DFT results

compound, space group, theory, remark, ΔHf [eV per atom]
ZrAg5, P4/mmm, WC, doubtful: it includes the strain energy of another functional's geometry, -0.02
trigonal Hf2SnV2Te10, P-3m1, r2SCAN+rVV10, -, -0.57
tetragonal Zr7Mo, P4/mmm, SevenNet-0 (machine-learned potential), -, -0.01
WAl2Mo2C5, R3m, PBEsol, -, 0.16
monoclinic Ga5AlAs2Sb4, C2, PET-MAD-S 1.6 (machine-learned potential), -, -0.30
SrZn2PbTe4, P2/m, WC, -, -0.57
hexagonal Mg2RuGa, P63/mmc, r2SCAN, -, -0.22
monoclinic CaLa2Ni4Ga2, C2/m, PBEsol, -, -0.46